DFT results

DFT (r2SCAN) gives Ti6CoRu7Al2 (C2) a computed band gap of 0.00 eV.

DFT (r2SCAN) gives the Hf4AuS8 (001) surface (F-43m) (5.2 Å slab) a computed band gap of 0.00 eV.

evGW0@PBEsol gives CdBr2 (P63mc) a computed band gap of 4.63 eV. Experimentally, CdBr2 (R-3m) has a band gap of 4.5 eV.

AM05 predicts that CrRu8 (I4/mmm) has a computed band gap of 0.00 eV.